Computed values

At the r²SCAN+rVV10 level, Li2HgBr4 in I-4 shows a mean on site force constant (Li) of 41 N/m, a mean on site force constant (Hg) of 79 N/m and a mean on site force constant (Br) of 58 N/m.
According to r²SCAN+U, FeVAsO6 in No. 102 has a mean on site force constant (Fe) of 252 N/m, a mean on site force constant (V) of 347 N/m, a mean on site force constant (As) of 475 N/m and a mean on site force constant (O) of 250 N/m.
According to r2SCAN meta-GGA, Ce2Ac2O7 in No. 227 has a mean on site force constant (Ce) of 287 N/m, a mean on site force constant (Ac) of 169 N/m and a mean on site force constant (O) of 118 N/m.
At the r2SCAN meta-GGA level, Cu2CdSnSe3S in No. 8 shows a mean on site force constant (Cu) of 57 N/m, a mean on site force constant (Cd) of 84 N/m, a mean on site force constant (Sn) of 178 N/m, a mean on site force constant (Se) of 123 N/m and a mean on site force constant (S) of 133 N/m.
At the r2SCAN meta-GGA level, PbO2 (lead dioxide) in No. 12 shows a mean on site force constant (Pb) of 296 N/m and a mean on site force constant (O) of 159 N/m.
At the r2SCAN meta-GGA level, Ag2SnF7 in No. 15 shows a mean on site force constant (Ag) of 108 N/m, a mean on site force constant (Sn) of 449 N/m and a mean on site force constant (F) of 113 N/m.
According to r2SCAN meta-GGA, PtCrSnO6 in P42nm has a mean on site force constant (Pt) of 681 N/m, a mean on site force constant (Cr) of 358 N/m, a mean on site force constant (Sn) of 389 N/m and a mean on site force constant (O) of 251 N/m.
According to r²SCAN+U, YTiO3 in No. 9 has a mean on site force constant (Y) of 239 N/m, a mean on site force constant (Ti) of 284 N/m and a mean on site force constant (O) of 182 N/m.
According to r²SCAN+rVV10, Ac2GeCl2 in P-3m1 has a mean on site force constant (Ac) of 93 N/m, a mean on site force constant (Ge) of 85 N/m and a mean on site force constant (Cl) of 55 N/m.
At the r2SCAN meta-GGA level, NaCa2IO6 in P21/c shows a mean on site force constant (Na) of 77 N/m, a mean on site force constant (Ca) of 123 N/m, a mean on site force constant (I) of 929 N/m and a mean on site force constant (O) of 219 N/m.
At the r2SCAN meta-GGA level, Sm(SeO3)Cl in Pnma shows a mean on site force constant (Sm) of 208 N/m, a mean on site force constant (Se) of 548 N/m, a mean on site force constant (Cl) of 52 N/m and a mean on site force constant (O) of 231 N/m.
At the r2SCAN meta-GGA level, LaPS in No. 62 shows a mean on site force constant (La) of 129 N/m, a mean on site force constant (P) of 147 N/m and a mean on site force constant (S) of 99 N/m.
At the r²SCAN+rVV10 level, Ba4BiSbO in No. 107 shows a mean on site force constant (Ba) of 58 N/m, a mean on site force constant (Bi) of 49 N/m, a mean on site force constant (Sb) of 59 N/m and a mean on site force constant (O) of 65 N/m.
At the r2SCAN meta-GGA level, ZnGa2S4 (zinc thiogallate) in No. 111 shows a mean on site force constant (Zn) of 112 N/m, a mean on site force constant (Ga) of 183 N/m and a mean on site force constant (S) of 155 N/m.
According to r²SCAN+U, quadruple perovskite LaMn3Cr4O12 has a mean on site force constant (La) of 194 N/m, a mean on site force constant (Mn) of 293 N/m, a mean on site force constant (Cr) of 368 N/m and a mean on site force constant (O) of 227 N/m.
At the r2SCAN meta-GGA level, chalcopyrite CuBSe2 in I-42d shows a mean on site force constant (Cu) of 81 N/m, a mean on site force constant (B) of 181 N/m and a mean on site force constant (Se) of 201 N/m.
According to r2SCAN meta-GGA, cubic K2LiAlF6 in Fm-3m has a mean on site force constant (K) of 61 N/m, a mean on site force constant (Li) of 36 N/m, a mean on site force constant (Al) of 390 N/m and a mean on site force constant (F) of 122 N/m.
According to r²SCAN+rVV10, Ca2Ga2O2Se3 in P-3m1 has a mean on site force constant (Ca) of 104 N/m, a mean on site force constant (Ga) of 232 N/m, a mean on site force constant (O) of 181 N/m and a mean on site force constant (Se) of 126 N/m.
According to r2SCAN meta-GGA, SrS2 (strontium disulfide) in No. 140 has a mean on site force constant (Sr) of 79 N/m and a mean on site force constant (S) of 122 N/m.
According to r²SCAN+rVV10, Mo2SeS3 in P-6m2 has a mean on site force constant (Mo) of 401 N/m, a mean on site force constant (Se) of 204 N/m and a mean on site force constant (S) of 204 N/m.
At the r2SCAN meta-GGA level, K2ZrGe2O7 in No. 15 shows a mean on site force constant (K) of 41 N/m, a mean on site force constant (Zr) of 353 N/m, a mean on site force constant (Ge) of 595 N/m and a mean on site force constant (O) of 245 N/m.
At the r2SCAN meta-GGA level, Zn2MnSe3 in No. 9 shows a mean on site force constant (Zn) of 95 N/m, a mean on site force constant (Mn) of 105 N/m and a mean on site force constant (Se) of 131 N/m.
At the r2SCAN meta-GGA level, Ca4TbO(BO3)3 (terbium calcium oxyborate) in No. 8 shows a mean on site force constant (Ca) of 142 N/m, a mean on site force constant (Tb) of 228 N/m, a mean on site force constant (B) of 626 N/m and a mean on site force constant (O) of 290 N/m.
At the r2SCAN meta-GGA level, tetragonal pentamolybdenum trisilicide in No. 140 shows a mean on site force constant (Mo) of 225 N/m and a mean on site force constant (Si) of 204 N/m.
At the r2SCAN meta-GGA level, HfTi2Pd4Sb4 in No. 121 shows a mean on site force constant (Hf) of 187 N/m, a mean on site force constant (Ti) of 132 N/m, a mean on site force constant (Pd) of 159 N/m and a mean on site force constant (Sb) of 156 N/m.
At the r²SCAN+rVV10 level, AuAlSe2 in P42/m shows a mean on site force constant (Au) of 109 N/m, a mean on site force constant (Al) of 157 N/m and a mean on site force constant (Se) of 148 N/m.
According to r2SCAN meta-GGA, HfZr2Pd4Sb4 in No. 121 has a mean on site force constant (Hf) of 174 N/m, a mean on site force constant (Zr) of 172 N/m, a mean on site force constant (Pd) of 146 N/m and a mean on site force constant (Sb) of 146 N/m.
According to r²SCAN+U, Ca2CrTaO6 in P21/c has a mean on site force constant (Ca) of 121 N/m, a mean on site force constant (Cr) of 356 N/m, a mean on site force constant (Ta) of 518 N/m and a mean on site force constant (O) of 213 N/m.
According to r²SCAN+U, FeInTeO6 in No. 102 has a mean on site force constant (Fe) of 223 N/m, a mean on site force constant (In) of 287 N/m, a mean on site force constant (Te) of 687 N/m and a mean on site force constant (O) of 232 N/m.
At the r2SCAN meta-GGA level, CuAlTiS4 in No. 74 shows a mean on site force constant (Cu) of 84 N/m, a mean on site force constant (Al) of 122 N/m, a mean on site force constant (Ti) of 121 N/m and a mean on site force constant (S) of 147 N/m.
According to r2SCAN meta-GGA, La2ScRhO6 in P21/c has a mean on site force constant (La) of 171 N/m, a mean on site force constant (Sc) of 277 N/m, a mean on site force constant (Rh) of 476 N/m and a mean on site force constant (O) of 173 N/m.
At the r2SCAN meta-GGA level, ZnPtSbO6 in No. 163 shows a mean on site force constant (Zn) of 76 N/m, a mean on site force constant (Pt) of 761 N/m, a mean on site force constant (Sb) of 442 N/m and a mean on site force constant (O) of 227 N/m.